We ran r²SCAN+rVV10 on Zn(10-10) (P63/mmc) with a Cr(110) (Im-3m) overlayer, coincidence cell 2 and found that its work of separation is 3.14 J/m^2, its minimum distance across the interface d_min is 2.53 Å and its ΔΦ (Cr relative to Zn) is 0.402 eV.
When the interface of PbZrO3 with PbHfO3, pseudomorphic on NdScO3(001) is calculated with a dielectric-dependent hybrid + spin-orbit coupling, the valence band step from PbHfO3 to PbZrO3 is 0.112 eV, the calculated energy gap of PbZrO3 is 3.32 eV and the calculated energy gap of PbHfO3 is 3.10 eV.
We ran r²SCAN+rVV10 with HSE06 band edges on Sr2NI(10-14) (R-3m) deposited on Mg2Ge(111) (Fm-3m) and found that its valence band step from Mg2Ge to Sr2NI is -1.59 eV and its conduction band step from Mg2Ge to Sr2NI is 0.787 eV.
When P212121 As2O5(110) on R-3m Cs2O(10-14) is calculated with r²SCAN+rVV10, the work of separation is 1.81 J/m^2, the minimum distance across the interface d_min is 1.63 Å and the potential step due to the interface dipole is 3.65 eV.